DFT results

scheelite SrWO4 [I41/a] was studied in PBEsol, where its εs equals 9.4. When it is measured, the static permittivity is 7.9 (ceramic, microwave frequency).
Ba3AsBr3 [Pm-3m] was studied in PBEsol (remark: doubtful), where its εs equals 13.9.
Within PBEsol, zircon-type lutetium vanadate [I4_1/amd] (under uniaxial strain of +2.4% in the [001] direction) is found to have an εs of 13.6.
GaRbPH [P3m1] was studied in PBEsol, where its εs equals 10.2.
Within r2SCAN, AgKF2 [P6_3/mmc] (under biaxial strain of -1.5% in the (11-20) plane) is found to have an εs of 7.4.
Within r2SCAN, BiInAg2Cl6 [R3] is found to have an εs of 19.3.
Within PBEsol, LuAg3Br6 [R3] is found to have an εs of 11.2.
InAlN2 [P-4m2] (under uniaxial strain of +2% in the [100] direction) was studied in r2SCAN+D3(BJ), where its εs equals 10.1.
WY6O12 [R-3] was studied in PBEsol, where its εs equals 22.8.
Within r2SCAN+D3(BJ)-ATM, PdK2H6 [Fm-3m] (lattice parameters set to Rb2PdH6 values) is found to have an εs of 6.6.
Within r2SCAN+D4, AgGaBr4 [C2] is found to have an εs of 5.4.
Within PBEsol, ZnPb4S5 [I4] (remark: doubtful) is found to have an εs of 68.8.